First-principles data

Task: estimate the DD-PBE0 on r2SCAN+rVV10 geometries result for rutile TiO2 ((110) film strained 25% of the way to the lattice of IrO2, space group P42/mnm) (remark: not checked against measurements; its symmetry isn't settled; one mode may be slightly unstable).
Answer: calculated bandgap 3.0 eV

Q: What does DFT-LDA give for Ca/Ge co-doped zinc-blende AlN (12.5% Ca and 12.5% Ge, as fractions of cation sites) (stress-free, one quasi-random Al36Ca6Ge6N48 cell) (remark: the same calculation in HSE06 missed its lab check)?
A: The calculated bandgap (counting any defect levels) is 2.1 eV.

Q: What does HSE06 on r2SCAN+rVV10 geometries give for the antipolar Pbca phase of Hf₀.₅Zr₀.₅O₂ with Mn substituted on 3.12% of the cation sites and 1.56% of the O sites vacant for charge compensation (stress-free, one quasi-random Zr16Hf15MnO63 cell) (remark: not checked against measurements)?
A: The calculated bandgap (counting any defect levels) is 3.9 eV.

Q: What does r2SCAN meta-GGA give for the layered hexagonal polymorph of GaN with its layers kept planar (clamped to the wurtzite phase's (0001) plane at +1% biaxial strain) (remark: the same calculation in HSE06 missed its lab check)?
A: The calculated bandgap is 2.2 eV.

Q: What does HSE06 hybrid DFT give for polar orthorhombic (Pca21) HfO₂ with Ce on 18.8% of the cation sites (stress-free, one quasi-random Hf26Ce6O64 cell) (remark: not checked against measurements)?
A: The calculated bandgap (counting any defect levels) is 3.9 eV.

Q: What does DFT (PBEsol) give for polar orthorhombic (Pca21) ZrO₂ with Si on 6.25% of the cation sites (clamped to the polar phase's (111) plane at -1% biaxial strain, in its own lowest orientation, one quasi-random Zr30Si2O64 cell) (remark: not checked against measurements)?
A: The calculated bandgap (counting any defect levels) is 3.8 eV.

Q: What does DD-PBE0 on r2SCAN+rVV10 geometries give for a (001) superlattice of anatase TiO2 and SiO2 (3 and 1 cation planes in turn, stress-free, space group C2) (remark: not checked against measurements)?
A: The calculated bandgap is 3.7 eV.

Q: What does HSE06 hybrid DFT give for P42/nmc tetragonal ZrO₂ containing 3.12% calcium and 6.25% niobium on the metal sites (stress-free, one quasi-random Zr29Nb2CaO64 cell) (remark: not checked against measurements)?
A: The calculated bandgap (counting any defect levels) is 5.1 eV.

Q: What does HSE06 on r2SCAN+rVV10 geometries give for monoclinic (P21/c) HfO2 with Mg on 6.25% of the cation sites and compensating vacancies on 3.12% of the O sites (clamped to the polar phase's (111) plane at 0% biaxial strain, in its own lowest orientation, one quasi-random Hf30Mg2O62 cell) (remark: not checked against measurements; the monoclinic phase is strongly distorted)?
A: The calculated bandgap (counting any defect levels) is 5.6 eV.

Q: What does HSE06 on r2SCAN+rVV10 geometries give for brookite TiO2 with 2 Al for Ti and 1 O vacancy in 8 formula units (one quasi-random cell, stress-free, space group P1) (remark: not checked against measurements; the brookite cell's phonons weren't tested)?
A: The calculated bandgap is 4.2 eV.

Q: What does DFT-LDA give for O-deficient orthorhombic Pca2_1 Hf₀.₂₅Zr₀.₇₅O₂ with uncompensated vacancies on 6.25% of the O sites (stress-free, one quasi-random Zr24Hf8O60 cell) (remark: not checked against measurements)?
A: The calculated bandgap (counting any defect levels) is 0.8 eV.

Q: What does r2SCAN+rVV10 give for tetragonal P42/nmc Hf₀.₅Zr₀.₅O₂ with Ce substituting 12.5% of the cations (clamped to the polar phase's (111) plane at -2% biaxial strain, in its own lowest orientation, one quasi-random Hf14Zr14Ce4O64 cell) (remark: not checked against measurements; the tetragonal cell is distorted, and is tetragonal only on average)?
A: The calculated bandgap (counting any defect levels) is 2.5 eV.

Q: What does HSE06 on r2SCAN+rVV10 geometries give for ZrO₂:Ba (6.25 cat%) in the monoclinic P21/c phase with compensating V_O on 3.12% of sites (clamped to the polar phase's (111) plane at 0% biaxial strain, in its own lowest orientation, one quasi-random Zr30Ba2O62 cell) (remark: not checked against measurements; the monoclinic phase is strongly distorted)?
A: The calculated bandgap (counting any defect levels) is 5.3 eV.

Task: estimate the r2SCAN meta-GGA result for (Zn, Si)-codoped GaN in the rocksalt structure (8.33% and 8.33% of cation sites, respectively) (stress-free, one quasi-random Ga40Zn4Si4N48 cell) (remark: the same calculation in HSE06 missed its lab check).
Answer: calculated bandgap (counting any defect levels) 1.1 eV

Q: What does DFT (PBEsol) give for anatase TiO2 with 2 Y for Ti and 1 O vacancy in 16 formula units (lowest arrangement found, stress-free, space group P1) (remark: not checked against measurements; the anatase cell is probably only metastable)?
A: The calculated bandgap is 2.3 eV.

Task: estimate the HSE06 on r2SCAN+rVV10 geometries result for zinc blende AlN (stress-free) (remark: this method missed its lab check).
Answer: calculated bandgap 4.5 eV

Q: What does DFT-LDA give for w-AlN:La with La at 8.33% of cation sites, filling adjacent (0001) cation layers successively (stress-free, Al44La4N48 cell) (remark: the same calculation in HSE06 missed its lab check)?
A: The calculated bandgap (counting any defect levels) is 2.2 eV.

Q: What does DFT (PBEsol) give for monoclinic (P21/c) HfO2 with Ca on 3.12% of the cation sites and compensating vacancies on 1.56% of the O sites (clamped to the polar phase's (111) plane at +1% biaxial strain, in its own lowest orientation, one quasi-random Hf31CaO63 cell) (remark: not checked against measurements)?
A: The calculated bandgap (counting any defect levels) is 3.7 eV.

Q: What does r2SCAN+rVV10 give for rock salt AlN with Er on 8.33% of the cation sites (stress-free, one quasi-random Al44Er4N48 cell) (remark: the same calculation in HSE06 missed its lab check; 4f levels left out)?
A: The calculated bandgap (counting any defect levels) is 3.4 eV.

Q: What does HSE06 on r2SCAN+rVV10 geometries give for polar orthorhombic (Pca21) ZrO2 with Gd on 6.25% of the cation sites and compensating vacancies on 1.56% of the O sites ((001) film at +2% biaxial strain, one quasi-random Zr30Gd2O63 cell, uniform polarization reversal through the tetragonal structure) (remark: the tetragonal structure is no minimum here, so the path may pass by others; 4f levels left out)?
A: The calculated bandgap (at the transition state) is 5.2 eV.

Q: What does r2SCAN meta-GGA give for polar orthorhombic (Pca21) ZrO2 with Sr on 6.25% of the cation sites and compensating vacancies on 3.12% of the O sites ((111) film at -2% biaxial strain, one quasi-random Zr30Sr2O62 cell) (remark: not checked against measurements)?
A: The calculated bandgap (counting any defect levels) is 4.1 eV.

Q: What does HSE06 on r2SCAN+rVV10 geometries give for orthorhombic Pca2_1 HfO₂ with Al and Ge on 12.5% and 6.25% of the cation sites and compensating V_O on 3.12% of the O sites (stress-free, one quasi-random Hf26Al4Ge2O62 cell, uniform polarization reversal through the tetragonal structure) (remark: the polar phase is strongly distorted; the tetragonal structure is distorted)?
A: The calculated bandgap (at the transition state) is 5.2 eV.

Task: estimate the DFT (PBEsol) result for polar orthorhombic (Pca21) HfO2 with Zr on 75% of the cation sites, with the dopants filling adjacent cation planes in turn, normal to the polar phase's c axis (stress-free, Zr24Hf8O64 cell).
Answer: calculated bandgap (counting any defect levels) 3.9 eV

Q: What does DFT (PBEsol) give for Y-doped wurtzite GaN with Y on 33.3% of cation sites ((0001) film at +3% biaxial strain, one quasi-random Ga32Y16N48 cell) (remark: the same calculation in HSE06 missed its lab check)?
A: The calculated bandgap (counting any defect levels) is 1.5 eV.